DFT results

Within HSE06 hybrid DFT, MgSeO3·2H2O(011) surface in P21/c, No. 14 (top layer OH (out of O2H), then 2 H, O (out of O2H) and O, from the bulk band edges) is found to have an electron affinity of 0.82 eV.

SrP2(010) surface in P21/c, No. 14 (top layer a half-occupied layer of Sr, then P, from the bulk band edges) was studied in r2SCAN meta-GGA, where its electron affinity equals 1.91 eV.

Within HSE06 hybrid DFT, VPbO3Cl(100) surface in Pnma, No. 62 (top layer Pb, then O, from the bulk band edges) is found to have an electron affinity of 3.71 eV.

dittmarite-type KNiPO4·H2O(100) surface (top layer O, then H, from the bulk band edges) was studied in HSE06 hybrid DFT, where its electron affinity equals 1.56 eV.

The (100) surface of ScOI in C2/m (ending in I over I and 2 Sc, from the bulk band edges) was studied in HSE06 hybrid DFT, where its electron affinity equals 3.25 eV.

The (010) surface of MnFeO(BO3) in Pnma (ending in MnFeO(BO3) over MnFeO(BO3), from the bulk band edges) was studied in r²SCAN+U, where its electron affinity equals 3.65 eV.

Within r²SCAN+rVV10, the (011) surface of C24H32CuN4O6 in P-1 (ending in H (out of 3 H) over 2 H (out of 3 H) and 2 H, from the bulk band edges) is found to have an electron affinity of 3.20 eV.

Ta2Nd2O7Cl2(40-1) surface in C2/m, No. 12 (top layer Cl, then O, from the bulk band edges) was studied in r2SCAN meta-GGA (remark: 4f levels left out), where its electron affinity equals 3.71 eV.

Within HSE06 hybrid DFT, scandium thiophosphate(011) surface in P-1, No. 2 (top layer S, then S and Sc, from the bulk band edges) is found to have an electron affinity of 4.29 eV.

A (10-1) slab of cesium sodium hexacyanocobaltate(III) in P21/c, No. 14 (top layer N, then N, C and C, from the bulk band edges) was studied in r2SCAN meta-GGA, where its electron affinity equals 2.61 eV.

Within r2SCAN meta-GGA, the (110) surface of KAu(SO4)2 in C2/c (ending in K over 2 O, from the bulk band edges) is found to have an electron affinity of 4.97 eV.

Within r2SCAN meta-GGA, the (010) surface of La(SO4)Cl in P21/c (ending in O (out of SO2) over Cl, SO (out of SO2), O, O, La, La, O, O and SO2, from the bulk band edges) is found to have an electron affinity of 3.95 eV.

Al3InSb4(100) surface in P-43m, No. 215 (top layer Al (out of InAl), then 2 Sb, from the bulk band edges) was studied in r²SCAN+rVV10, where its electron affinity equals 4.17 eV.

Within r²SCAN+rVV10, Al4MnZnSe8(110) surface in P-4, No. 81 (top layer ZnAlSe2 (out of ZnMnAl2Se4), then Al2Se4, from the bulk band edges) is found to have an electron affinity of 3.93 eV.

Within r2SCAN meta-GGA, ZnBeSi2P4(001) surface in I-4, No. 82 (top layer a half-occupied layer of P, then BeSi, from the bulk band edges) is found to have an electron affinity of 4.51 eV.

Within r2SCAN meta-GGA, silver(I) fluoride(10-10) surface in P63/mmc, No. 194 (top layer a half-occupied layer of F, then Ag, from the bulk band edges) is found to have an electron affinity of 6.03 eV.

Within r²SCAN+rVV10, SnGe7Te8(01-15) surface in R3m, No. 160 (top layer 4 Ge, then 4 Te, from the bulk band edges) is found to have an electron affinity of 4.02 eV.

Within r2SCAN meta-GGA, SnSrSi3O9(0001) surface in P-6c2, No. 188 (top layer a half-occupied layer of SrSn, then 3 O, from the bulk band edges) is found to have an electron affinity of 2.08 eV.

Cr4InAuS8(311) surface in F-43m, No. 216 (top layer a half-occupied layer of S, then S, S and In, from the bulk band edges) was studied in r2SCAN meta-GGA, where its electron affinity equals 5.02 eV.

ZrAlSbO6(110) surface in P42nm, No. 102 (top layer 2 O, then O, from the bulk band edges) was studied in HSE06 hybrid DFT, where its electron affinity equals 4.37 eV.

Within HSE06 hybrid DFT, CsV3O12Se2(10-10) surface in P63, No. 173 (top layer 2 O, then O, from the bulk band edges) is found to have an electron affinity of 4.19 eV.

Within r2SCAN meta-GGA, Al4BaS7(110) surface in Pmn21, No. 31 (top layer Al, then S, from the bulk band edges) is found to have an electron affinity of 3.30 eV.

Within r²SCAN+rVV10, AlGa7Sb8(100) surface in F-43m, No. 216 (top layer a half-occupied layer of Ga, then 4 Sb, from the bulk band edges) is found to have an electron affinity of 3.92 eV.

The (11-1) surface of AgNi(CO3)2 in C2/c (ending in 2 O over C, from the bulk band edges) was studied in r²SCAN+U, where its electron affinity equals 6.25 eV.

Mg2Ag2SeO6(010) surface in C2/m, No. 12 (top layer AgMg, then 2 O, from the bulk band edges) was studied in r2SCAN meta-GGA, where its electron affinity equals 3.01 eV.

BeLiP(100) surface in P4/nmm, No. 129 (top layer BeLiP, then BeLiP, from the bulk band edges) was studied in HSE06 hybrid DFT, where its electron affinity equals 3.07 eV.

Within HSE06 hybrid DFT, the (101) surface of CsDyMo2O8 in P2/c (ending in O over O and 2 O, from the bulk band edges) (remark: 4f levels left out) is found to have an electron affinity of 3.58 eV.

The (110) surface of Sr2Ca2As2O in I4/mmm (ending in half a plane of Ca over Sr2As2O, from the bulk band edges) was studied in HSE06 hybrid DFT, where its electron affinity equals 0.91 eV.

Within r2SCAN meta-GGA, the (110) surface of Cu2ZnSiSe3S in Cm (ending in half a plane of Se over Cu, from the bulk band edges) is found to have an electron affinity of 4.52 eV.

Within HSE06 hybrid DFT, strontium nitrate(110) surface in Pa-3, No. 205 (top layer a half-occupied layer of O, then NO2, from the bulk band edges) is found to have an electron affinity of 3.29 eV.

Within r²SCAN+U, Mn2DyO5(100) surface in Pbam, No. 55 (top layer 2 O, then Dy, from the bulk band edges) (remark: 4f levels left out) is found to have an electron affinity of 3.89 eV.

Zn2CdMg2Se5(152) surface in Imm2, No. 44 (top layer Zn2CdMg2Se5, then Zn2CdMg2Se5, from the bulk band edges) was studied in HSE06 hybrid DFT, where its electron affinity equals 3.85 eV.